Simulation summary

We ran PET-OMAD-S (machine-learned potential) on monoclinic potassium thallium indium bromide (K2Tl3InBr6) (C2, No. 5) and found that its formation energy is -1.17 eV per atom. We ran PET-OMat-S (machine-learned potential) on orthorhombic mercury molybdenum nitride (Hg3MoN4) (Pmn2_1, No. 31) and found that its formation energy is 0.55 eV per atom. We ran r2SCAN on rhombohedral yttrium indium nitride (Y2InN) (R-3m, No. 166) and found that its formation energy is -1.22 eV per atom. We ran LDA on monoclinic Sn2GeSiO8 (C2/m, No. 12) and found that its formation energy is -2.20 eV per atom. We ran r2SCAN+SOC on orthorhombic vanadium niobium nitride (VNbN2) (Pmm2, No. 25) and found that its formation energy is -1.27 eV per atom. When cubic Mg-Y-Co compound MgYCo4 (F-43m, No. 216) is calculated with LDA (remark: doubtful), the formation energy is -0.17 eV per atom. When monoclinic CaTeF6 (C2/m, No. 12) is calculated with PBEsol+D3(BJ) (remark: doubtful: it includes the strain energy of another functional's geometry), the formation energy is -2.78 eV per atom. When trigonal Hf-Mn-Pt compound HfMn2Pt9 (P-3m1, No. 164) is calculated with LDA (remark: doubtful: it includes the strain energy of another functional's geometry), the formation energy is -0.50 eV per atom. When Al3PAsSb (Cm) is calculated with HSE06, the formation energy is -0.49 eV per atom. We ran r2SCAN+rVV10 on tetragonal Ti-Ag-Al compound Ti4AgAl5 (P4/mmm, No. 123) and found that its formation energy is -0.38 eV per atom. We ran MACE-MPA-0 (machine-learned potential) on tetragonal hafnium zirconium tin oxide (HfZr2SnO8) (P-42m, No. 111) and found that its formation energy is -3.09 eV per atom. We ran HSE06 on tetragonal barium hafnium oxide (Ba3Hf2O7) (I4/mmm, No. 139) and found that its formation energy is -3.33 eV per atom. When Pt5AgSi (P4/mmm) is calculated with PBEsol, the formation energy is -0.29 eV per atom. When tetragonal titanium tungsten nitride (TiWN2) (I4_1/amd, No. 141) is calculated with LDA (remark: doubtful: it includes the strain energy of another functional's geometry), the formation energy is -1.23 eV per atom. When monoclinic indium aluminum antimonide (InAl3Sb4) (Cm, No. 8) is calculated with HSE06, the formation energy is -0.27 eV per atom. We ran PBEsol on tetragonal Ti2Ni2GeSi (P4mm, No. 99) and found that its formation energy is -0.77 eV per atom.